DFT results

Task: estimate the r2SCAN meta-GGA result for Rh3Fe2Mg [P4/mmm].
Answer: formation energy from the elements -0.37 eV atom⁻¹